DFT results

a pair of neutral Br and Re atoms in vacuum (lowest state found, referenced to the free atoms) was studied in scalar-relativistic r²SCAN (remark: not checked against measurements; lacks spin-orbit coupling, which matters here), where its interaction energy (1.1 Å apart) equals 133.8 eV, its interaction energy (1.2 Å apart) equals 84.83 eV, its interaction energy (1.3 Å apart) equals 53.92 eV, its interaction energy (1.4 Å apart) equals 34.14 eV, its interaction energy (1.5 Å apart) equals 21.11 eV and its interaction energy (1.6 Å apart) equals 12.35 eV. Within scalar-relativistic MP2, a pair of neutral V and Au atoms in vacuum (lowest state found, referenced to the free atoms) (remark: not checked against measurements; less sure, as one determinant describes the pair poorly) is found to have an interaction energy (1.5 Å apart) of 14.29 eV. Within scalar-relativistic PBE0, a pair of neutral B and Ir atoms in vacuum (lowest state found, referenced to the free atoms) (remark: not checked against measurements; lacks spin-orbit coupling, which matters here) is found to have an interaction energy (1.3 Å apart) of 1.826 eV, an interaction energy (1.4 Å apart) of -1.787 eV and an interaction energy (1.5 Å apart) of -3.760 eV. a pair of neutral V and Co atoms in vacuum (lowest state found, referenced to the free atoms) was studied in scalar-relativistic MP2 (remark: not checked against measurements; less sure, as one determinant describes the pair poorly), where its interaction energy (0.35 Å apart) equals 2993.1 eV. a pair of neutral Ge and Ru atoms in vacuum (lowest state found, referenced to the free atoms) was studied in scalar-relativistic Hartree-Fock (remark: not checked against measurements), where its interaction energy (1.3 Å apart) equals 41.89 eV, its interaction energy (1.4 Å apart) equals 26.53 eV, its interaction energy (1.5 Å apart) equals 16.51 eV, its interaction energy (1.6 Å apart) equals 10.17 eV, its interaction energy (1.8 Å apart) equals 3.585 eV and its interaction energy (2 Å apart) equals 0.925 eV. a pair of neutral Li and Pb atoms in vacuum (lowest state found, referenced to the free atoms) was studied in scalar-relativistic Hartree-Fock (remark: not checked against measurements; lacks spin-orbit coupling, which matters here), where its interaction energy (1.3 Å apart) equals 14.36 eV, its interaction energy (1.4 Å apart) equals 10.12 eV, its interaction energy (1.5 Å apart) equals 7.074 eV, its interaction energy (1.6 Å apart) equals 4.826 eV, its interaction energy (1.8 Å apart) equals 1.922 eV and its interaction energy (2 Å apart) equals 0.351 eV. a pair of neutral Mo and W atoms in vacuum (lowest state found, referenced to the free atoms) was studied in scalar-relativistic LDA (remark: not checked against measurements), where its interaction energy (0.35 Å apart) equals 10370.2 eV, its interaction energy (0.4 Å apart) equals 7102.1 eV, its interaction energy (0.45 Å apart) equals 4963.9 eV, its interaction energy (0.5 Å apart) equals 3489.7 eV, its interaction energy (0.6 Å apart) equals 1842.1 eV and its interaction energy (0.7 Å apart) equals 1047.0 eV. a pair of neutral Be and C atoms in vacuum (lowest state found, referenced to the free atoms) was studied in scalar-relativistic Hartree-Fock (remark: not checked against measurements), where its interaction energy (0.6 Å apart) equals 50.33 eV, its interaction energy (0.7 Å apart) equals 33.49 eV, its interaction energy (0.8 Å apart) equals 22.45 eV, its interaction energy (0.9 Å apart) equals 14.77 eV, its interaction energy (1 Å apart) equals 9.458 eV and its interaction energy (1.1 Å apart) equals 4.558 eV. Within scalar-relativistic LDA, a pair of neutral Zn and W atoms in vacuum (lowest state found, referenced to the free atoms) (remark: not checked against measurements; lacks spin-orbit coupling, which matters here) is found to have an interaction energy (1 Å apart) of 158.3 eV, an interaction energy (1.1 Å apart) of 98.72 eV, an interaction energy (1.2 Å apart) of 62.19 eV, an interaction energy (1.3 Å apart) of 39.69 eV, an interaction energy (1.4 Å apart) of 25.67 eV and an interaction energy (1.5 Å apart) of 16.57 eV. a pair of neutral Ag and I atoms in vacuum (lowest state found, referenced to the free atoms) was studied in scalar-relativistic LDA (remark: not checked against measurements), where its interaction energy (1.4 Å apart) equals 43.75 eV, its interaction energy (1.5 Å apart) equals 27.19 eV, its interaction energy (1.6 Å apart) equals 16.39 eV, its interaction energy (1.8 Å apart) equals 4.582 eV, its interaction energy (2 Å apart) equals -0.513 eV and its interaction energy (2.2 Å apart) equals -2.557 eV. Within scalar-relativistic CCSD(T), a pair of neutral N and Pb atoms in vacuum (lowest state found, referenced to the free atoms) (remark: not checked against measurements; lacks spin-orbit coupling, which matters here) is found to have an interaction energy (1.4 Å apart) of 7.808 eV, an interaction energy (1.5 Å apart) of 3.270 eV, an interaction energy (1.6 Å apart) of 0.545 eV and an interaction energy (1.8 Å apart) of -1.725 eV. Within scalar-relativistic Hartree-Fock, a pair of neutral Sr and Cd atoms in vacuum (lowest state found, referenced to the free atoms) (remark: not checked against measurements) is found to have an interaction energy (3.5 Å apart) of 0.294 eV.